DFT (r2SCAN) run on Li6MgSn [Fm-3m] finished: magnetic moment = 0.00 μ_B/atom
DFT (r2SCAN) run on ZrMnCoIr [F-43m] finished: magnetic moment = 1.29 μ_B/atom
r2SCAN+rVV10 run on Ba₂Cd₃Al [Pma2] finished: magnetic moment = 0.00 μ_B/atom
DFT (r2SCAN) run on Ca₂Ag₃Zn₁₄ [R-3m] finished: magnetic moment = 0.00 μ_B/atom
DFT (r2SCAN) run on Ca₃Pd₈Sn₃ [Pm-3m] finished: magnetic moment = 0.00 μ_B/atom
r2SCAN+rVV10 run on KSb₂O₃I [R3m] finished: magnetic moment = 0.00 μ_B/atom
DFT (r2SCAN) run on Sr₃Cr₂Re₂O₁₂ [P-4m2] finished: magnetic moment = 0.21 μ_B/atom
DFT (r2SCAN) run on MgZn₂S₃ [Cmc2₁] finished: magnetic moment = 0.00 μ_B/atom